Simulation summary

At the DFT-LDA level, ordered In2S1.5Te1.5 (C2/m) shows a density of states within about 0.2 eV of the Fermi level of 0.224 states/eV per atom.
At the GFN1-xTB (tight binding) level, TaSi3C4 (Pm) (at p = 3 GPa) shows a density of states within about 0.2 eV of the Fermi level of 0.352 states/eV per atom.
According to GGA-PBEsol, Hf2WMoN4 (C2/m) (at p = 4.5 GPa) has a density of states within about 0.2 eV of the Fermi level of 0.237 states/eV per atom.
According to GGA-PBE, LaIn3 (Pm-3m) (remark: doubtful: the k-mesh, or the interpolation on it, may be too coarse) has a density of states within about 0.2 eV of the Fermi level of 0.526 states/eV per atom and a mean Fermi velocity of 5.916 10⁵ m/s.
According to revPBE, α-WSi2 has a density of states within about 0.2 eV of the Fermi level of 0.091 states/eV per atom.
According to AM05, SnGe (P3m1) (-1.2% biaxial strain in the (0001) plane) has a density of states within about 0.2 eV of the Fermi level of 0.105 states/eV per atom.
According to DFT-LDA, Cu3F2Br4 (I4/mmm) has a density of states within about 0.2 eV of the Fermi level of 0.543 states/eV per atom.
According to GGA-PBE, CrFeAlSb (P21) (-2% uniaxial strain along [001]) (remark: doubtful: the average over energy may be far from the value at the Fermi level itself, and can even change the other way) has a density of states within about 0.2 eV of the Fermi level of 0.565 states/eV per atom and a spin polarisation near the Fermi level of -30.58 %.
At the LDA+U level, TiTaO4 (Cmmm) (at p = 5 GPa) shows a density of states within about 0.2 eV of the Fermi level of 0.457 states/eV per atom, a spin polarisation near the Fermi level of 50.46 % and a largest spin moment on one atom of 0.390 μB.
At the GGA-PBEsol level, PdCo2RuGe2 (P-6m2) shows a density of states within about 0.2 eV of the Fermi level of 1.280 states/eV per atom, a spin polarisation near the Fermi level of -47.78 % and a largest spin moment on one atom of 1.026 μB.
According to GGA-PBE, CuCrAsI (R3m) ((0001) biaxial strain, ε = +2%) has a density of states within about 0.2 eV of the Fermi level of 0.266 states/eV per atom, a mean Fermi velocity of 2.178 10⁵ m/s, a spin polarisation near the Fermi level of 99.58 %, a largest spin moment on one atom of 3.169 μB, an energy relative to the unstrained cell of 3.208 meV/atom and a mean in-plane stress, positive in tension of 1.102 GPa.
At the DFT-LDA level, NbAlN2 (P-3m1) (-2.4% biaxial strain in the (0001) plane) shows a density of states within about 0.2 eV of the Fermi level of 0.219 states/eV per atom, an energy relative to the unstrained cell of 24.46 meV/atom and a mean in-plane stress, positive in tension of -18.10 GPa.
According to RPBE, Pt2Ni2SiGe3 (Pm) (+3.6% strain applied along the [010] axis) has a density of states within about 0.2 eV of the Fermi level of 0.338 states/eV per atom.
According to DFT-LDA, PdNiTe4 (P2/m) (+2.25% shear strain between [010] and [100]) has a density of states within about 0.2 eV of the Fermi level of 0.485 states/eV per atom.
According to LDA (VWN), ZrSnS4 (Cmmm) has a density of states within about 0.2 eV of the Fermi level of 0.098 states/eV per atom.
At the DFT-LDA level, TaMo2 (Fmmm) ((001) biaxial strain, ε = -0.75%) shows a density of states within about 0.2 eV of the Fermi level of 0.530 states/eV per atom.
According to PBE+D3(BJ), ZrSSe (P63mc) (remark: doubtful) has a density of states within about 0.2 eV of the Fermi level of 0.166 states/eV per atom.
According to DFT-LDA, Ti (Im-3m) has a density of states within about 0.2 eV of the Fermi level of 2.304 states/eV per atom and a mean Fermi velocity of 2.980 10⁵ m/s.
According to GGA-PBE, a sheet of BiTaSe4 (-0.5% uniaxial strain in its plane, at right angles to a shortest lattice vector) has a density of states within about 0.2 eV of the Fermi level of 0.308 states/eV per atom, an energy relative to the unstrained cell of 0.224 meV/atom and a uniaxial stress, positive in tension of -0.271 N/m.
At the GGA-PBE level, CaZrPt4 (F-43m) (fixed BaZrPt4 cell) shows a density of states within about 0.2 eV of the Fermi level of 0.588 states/eV per atom.
According to DFT-LDA, VGe3 (Pm-3n) (uniaxially strained by +2.4% along [111], zero transverse strain) has a density of states within about 0.2 eV of the Fermi level of 0.595 states/eV per atom, a spin polarisation near the Fermi level of -29.12 % and a largest spin moment on one atom of 1.797 μB.
According to rev-vdW-DF2, W3Ta3PtAg (Pmmm) ((001) biaxial strain, ε = -2.25%) has a density of states within about 0.2 eV of the Fermi level of 0.836 states/eV per atom.
At the GGA-PBEsol level, ordered PbGe0.5Si0.5 (R3m) shows a density of states within about 0.2 eV of the Fermi level of 0.123 states/eV per atom.
At the GGA-PBE level, Sc3Ta3Cd2 (P-4m2) (+2% biaxial strain in the (100) plane) shows a density of states within about 0.2 eV of the Fermi level of 0.803 states/eV per atom, an energy relative to the unstrained cell of 6.283 meV/atom and a mean in-plane stress, positive in tension of 2.462 GPa.